{"formula": "L12 ZrIr3", "sg": "Pm-3m", "xc": "r2SCAN", "absorption of a small sphere in water (400 to 700 nm) [μm²/μm³]": 9.7, "absorption of a small sphere in water (700 to 1350 nm) [μm²/μm³]": 4.9}
{"formula": "GeSiO4", "sg": "P3121", "xc": "GW (G0W0 from r²SCAN)", "computed band gap [eV]": 8.19}
{"formula": "Y4NiPt3", "sg": "Pm, No. 6", "xc": "r2SCAN", "permittivity at 633 nm (ε1)": -1.5, "permittivity at 633 nm (ε2)": 16}
{"formula": "CaAgAsO4", "sg": "I-4, No. 82", "xc": "r²SCAN shifted to the HSE06 gap", "onset of direct absorption at 1 per μm [eV]": 4.09, "computed onset above band gap [eV]": 0.59, "onset of direct absorption at 10 per μm [eV]": 6.34, "direct absorption at 589 nm [per μm]": 0.00, "efficiency of an ideal solar cell 0.5 μm thick by direct absorption [%]": 0.1}